1. Rb2SiH6 (Fm-3m), -1% biaxial strain in the (111) plane: PET-OMAD-S (machine-learned potential) energy relative to the unstrained cell 0.325 meV/atom, mean in-plane stress, positive in tension -0.368 GPa